Simulation summary

GaSe, sheet, +1.5% uniaxial strain along a shortest lattice vector, other dimensions held
functional: HSE06@PBE
electron affinity: 3.61 eV

HgBe3S2Se2 (space group Pmm2), biaxially strained by -1% in the (010) plane
functional: PET-OMAD-S (machine-learned potential)
energy relative to the unstrained cell: 1.707 meV/atom
mean in-plane stress, positive in tension: -1.554 GPa

TaVO5 (space group Pm)
functional: rSCAN
remark: doubtful: it includes the strain energy of another functional's geometry
formation energy: -2.66 eV per atom

InBAs2 (space group P-4m2), +3% biaxial strain in the (001) plane
functional: DFT-LDA
density of states within about 0.2 eV of the Fermi level: 0.036 states/eV per atom
energy relative to the unstrained cell: 14.28 meV/atom
mean in-plane stress, positive in tension: 3.732 GPa